First-principles data

crystal  space group  case  theory  remark  result
La6NiSn2 (111)  Fm-3m  11.7 Å film  r2SCAN+rVV10  -  surface energy 0.83 J m⁻²
CdZn3Te4  R3m  neutral cadmium-on-tellurium antisite (site 4 of 4), 32-atom cell, from the pure elements  AM05  doubtful: it includes the strain energy of another functional's geometry  formation enthalpy 2.99 eV